Simulation summary

Calculations on Pb₂SnSTe₂ in Imm2, #44 with AM05 yield an atomic volume of 30.2 Å3/atom.
Calculations on Ga₅AlN₆ in Cmmm, #65 (-1% isotropic strain within the (001) plane) with HSE yield a calculated band gap E_g of 2.01 eV.
Calculations on ordered Ga₀.₇₅Al₀.₂₅N in I4̄2m, #121 (+2.4% (001) biaxial strain, out-of-plane dimension fixed) with r²SCAN yield a strain energy of 16.57 meV atom⁻¹ and a mean in-plane stress σ_∥ (positive = tensile) of 9.668 GPa.
With HISS, we obtain for SrAgO₂ in P4/mmm, #123 (-0.8% uniaxial strain parallel to [001]) a calculated band gap E_g of 0.00 eV.
Calculations on ordered Ba₀.₅Sr₀.₅Al₂O₄ in P3̄1m, #162 with r²SCAN yield an atomic volume of 13.6 Å3/atom.
Calculations on CsMg₄PAs₂ in P4/mmm, #123 with optPBE-vdW yield a lowest optical phonon frequency at Γ (imaginary shown as negative) of 42.80 1/cm.
With GGA-PBEsol, we obtain for ordered Sc₀.₅Al₀.₅N in P4̄m2, #115 (-1% isotropic strain within the (001) plane) a calculated minimum direct energy gap of 2.890 eV.
With TM, we obtain for BeHg3S2Se2 in Fmm2 (+2% biaxial strain in the (001) plane, other dimensions held) a calculated minimum direct energy gap of 0.387 eV.
With GGA-PBEsol, we obtain for Zr₃CN₂ in Cm, #8 a formation energy from the elements of -1.10 eV atom⁻¹.
With r²SCAN+D3(BJ)-ATM, we obtain for YGaAl₂N₄ in Pmm2, #25 (+3.6% strain along [010], no Poisson relaxation) a calculated minimum direct energy gap of 2.837 eV.
With r²SCAN, we obtain for ordered Mg₀.₃₇₅Cd₀.₁₂₅Zn₀.₅S in P3m1, #156 a calculated minimum direct energy gap of 2.303 eV.
With HSE, we obtain for La₅YO₉ in P3m1, #156 a calculated band gap E_g of 5.34 eV.
Calculations on BaAl₂AgSi in I4mm, #107 with r²SCAN yield an out-of-plane (c-axis) ρλ product of 187.4 10⁻¹⁶ Ω m².
With r²SCAN, we obtain for SrScCuTe3 in Cmcm a hole effective mass (harmonic mean over directions) of 0.307 m₀, an isotropic shear modulus μ (Hill approximation) of 19.06 GPa, an isotropic Young's modulus in the Voigt–Reuss–Hill (VRH) scheme of 49.93 GPa, a VRH Poisson's ratio of 0.310 and a speed of sound (longitudinal, polycrystalline) of 3.485 km s⁻¹.
With GFN1-xTB (tight binding), we obtain for GaB₃N₄ in Pm, #6 (lattice parameters set to ScB₃N₄ values) a lowest optical phonon frequency at Γ (imaginary shown as negative) of 170.2 1/cm.
With OFR2, we obtain for Ni₇Ag in Fm3̄m, #225 a magnetic moment per atom of 0.50 μ_B/atom.
With MACE-MPA-0 (machine-learned potential), we obtain for VW₂ in I4/mmm, #139 ([001], [110] shear strain component = +3%) (remark: without LO-TO splitting) a highest phonon wavenumber at q = 0 (without LO–TO splitting) of 283 1/cm.
Calculations on VRuIrGa in F4̄3m, #216 (external pressure of 1.5 GPa) with LDA yield a density of electronic states g(E) within roughly 0.2 eV on either side of the Fermi level of 1.120 states/eV per atom, a Fermi velocity averaged over the Fermi surface of 1.719 10⁵ m/s, a spin polarization P close to the Fermi level of 57.81 % and a highest spin magnetic moment among all atomic sites of 0.682 μ_B.
With r²SCAN, we obtain for CsNaMg2Bi2 in P4mm a formation energy from the elements of -0.56 eV atom⁻¹.
With HSE, we obtain for ordered Cs₀.₅Na₀.₅CdAs in P3̄m1, #164 an atomic volume of 28.7 Å3/atom.
With MACE-MPA-0 (machine-learned potential), we obtain for NaInRuH₆ in P312, #149 a formation energy from the elements of -0.14 eV atom⁻¹.
With PBEsol+D3(BJ), we obtain for LiSi₂P₃ in Imm2, #44 a B_0 of 72 GPa.
Calculations on Ti₂W in I4/mmm, #139 with MACE-MPA-0 (machine-learned potential) yield a formation energy from the elements of 0.05 eV atom⁻¹.
With HSE, we obtain for HfNb₂Mo₃ in Cmmm, #65 an atomic volume of 16.9 Å3/atom.
Calculations on Ce₂Rh in R3̄m, #166 with HSE yield a formation energy from the elements of -0.50 eV atom⁻¹.
Calculations on Mg₂CuInS₄ in I4̄2m, #121 with GGA-PBEsol yield an isotropic shear modulus μ (Hill approximation) of 21.25 GPa, an isotropic Young's modulus in the Voigt–Reuss–Hill (VRH) scheme of 57.55 GPa, an elastic stiffness coefficient c11 of 81.54 GPa, an elastic stiffness coefficient c12 of 59.28 GPa and an elastic stiffness coefficient c13 of 57.03 GPa.
With HISS+SOC, we obtain for TaNbSi₃C₅ in P3m1, #156 (external pressure of 3 GPa) a calculated band gap E_g of 0.00 eV.
With HSE03, we obtain for Cs₂ZnF₅ in P4/mmm, #123 a density of electronic states g(E) within roughly 0.4 eV on either side of the Fermi level of 0.479 states/eV per atom.
Calculations on ZrNbMo in P3m1, #156 with optPBE-vdW yield an atomic volume of 18.7 Å3/atom.
Calculations on Ca₂SnO₄ (dicalcium stannate) in Pbam, #55 (external pressure of 12 GPa) with RS-DDH yield a calculated band gap E_g of 5.75 eV. Experimentally, Ca2SnO4 (Pbam) at ambient pressure has a band gap of 5.05 eV.
Calculations on ZrTe (zirconium monotelluride) in P6̄m2, #187 (+2.4% isotropic strain within the (101̄0) plane) with GGA-PBEsol yield a lowest optical phonon frequency at Γ (imaginary shown as negative) of 193.3 1/cm.
With r²SCAN, we obtain for ordered Cs₀.₈Li₀.₂I in R3̄m, #166 a lowest optical phonon frequency at Γ (imaginary shown as negative) of -120.0 1/cm, an ε_∞ (isotropic average) of 2.812, a directionally averaged long-wavelength refractive index of 1.677 and a birefringence Δn (n_e − n_o) of 0.016.